Calculated properties

Formula	Space group	System	Functional	Remark	Result	measured
intermetallic Nd2Ag2InSn	P3m1	-	r2SCAN+rVV10	-	bulk modulus K 71 GPa	-
SrPd2In	Pna21	-	r2SCAN+rVV10	-	volume 22.0 Å³/atom	-
calcium molybdenum oxide Ca2Mo3O8	P-1	(101) surface plane	r2SCAN+U+rVV10	-	surface formation energy 1.27 J/m²	-
intermetallic U3Co2Ni4	Cmcm	-	r2SCAN meta-GGA	the magnetic order is undecided	magnetization M 0.00 μB/atom	-
HfTi3O8	P-1	(-112) surface	r2SCAN+rVV10	-	surface formation energy 1.27 J/m²	-
scandium hafnium nitride ScHf2N3	P-3m1	-	r2SCAN meta-GGA	-	surface energy of the most stable facet and termination in the N-rich limit 1.65 J/m²	-
diamond cubic Si	Fd-3m	-	evGW0 from r2SCAN	-	smallest direct gap from eigenvalue self-consistent GW0 3.46 eV	smallest direct gap 3.4 eV (298 K, at Γ)
(310)-oriented antiperovskite Cr3GaN surface	-	no spin	GGA-PBEsol	-	surface formation energy 2.44 J/m²	-
(001)-oriented Bi2OTe2 surface	P4/nmm	-	r2SCAN+rVV10	the crystal distorts in a learned potential	CBM depth below vacuum (semi-local functional) 4.62 eV; ionization potential (semilocal DFT) 5.23 eV	-
lead tin telluride PbSn4Te5	I4/mmm	-	evGW0	-	calculated band-gap energy 0.43 eV	-
Cu(CO)(HSO4)	P21/c	(100) surface plane	r2SCAN+rVV10	-	ionization potential 6.47 eV	-
Ca2Bi2Te5	P-3m1	neutral Te vacancy	r2SCAN+rVV10	-	total magnetic moment difference (cell with one vacancy minus perfect cell) 0.00 μB	-
ordered CuIn0.5Al0.5Se0.5S1.5	P1	-	the study of doping limits (r2SCAN, against HSE06's band edges)	-	n-type doping limit (E_CBM − EF) 0.43 eV; p-type doping limit above the VBM -0.13 eV; lower of the n-type and p-type doping limits -0.13 eV	-
yttrium zirconium nitride YZr3N4	R-3m	-	r2SCAN meta-GGA	-	formation enthalpy -1.95 eV per atom	-
(11-21)-oriented intermetallic LuPt2Cu3 surface	P6/mmm	-	r2SCAN+rVV10	-	work function Φ 4.48 eV	-
Ni3Fe4(PO4)6	P-1	-	r2SCAN+U	-	G 61 GPa; elastic modulus (E) 156 GPa	-